First-principles data

DFT-HSE06 gives Mg on In's site next to a vacancy of P in zinc-blende InP (space group F-43m) (charge +1, spin 1/2, about C3v symmetry, nucleus: In with 3 P at 2.52 Å, with the most spin, mean of 3 alike) (remark: this charge is never the stable one; the isotropic part lacks core polarization) an isotropic hyperfine coupling constant a_iso for ¹¹⁵In of 210 MHz and a b(¹¹⁵In) (A∥ = a + 2b) of 49.5 MHz.
DD-PBE0 on HSE06 geometries gives the V_Ge–In_Ge pair in diamond-cubic germanium (space group Fd3̄m) (at the measured lattice, charge 0, spin 1/2, about C2h symmetry, nucleus: In with 6 Ge at 2.87 to 2.90 Å, part of the defect, 2.87 Å from the atom with the most spin) (remark: probably depends on the cell's size; sensitive to the k-mesh; the isotropic part lacks core polarization) an isotropic hyperfine coupling constant a_iso for ¹¹⁵In of -10.1 MHz and a b(¹¹⁵In) (A∥ = a + 2b) of -2.46 MHz.